gaseous PtBrF5
functional: ωB97M-V//ωB97X-D3(BJ)
remark: the singlet is spin-contaminated, so the true gap may be twice this; strong spin-orbit coupling is left out
ES − ET: 1.6 kJ/mol

gaseous Mo((CH3)3CNH)Br3
functional: PW6B95-D3(BJ)//ωB97X-D3(BJ)
remark: the singlet is spin-contaminated, so the true gap may be twice this
ES − ET: 27.6 kJ/mol

gaseous Mo(C2H5)I3
functional: PBE0-D3(BJ)//ωB97X-D3(BJ)
remark: the singlet is spin-contaminated, so the true gap may be twice this
ES − ET: 34.4 kJ/mol

gaseous RhF3
functional: PBE0-D3(BJ)//ωB97X-D3(BJ)
ES − ET: 49.6 kJ/mol

gaseous Mo(CH3)3Cl
functional: ωB97M-V//ωB97X-D3(BJ)
remark: the singlet is spin-contaminated, so the true gap may be twice this
ES − ET: 40.7 kJ/mol

gaseous MoClF3
functional: PW6B95-D3(BJ)//ωB97X-D3(BJ)
remark: the singlet is spin-contaminated, so the true gap may be twice this
ES − ET: 36.0 kJ/mol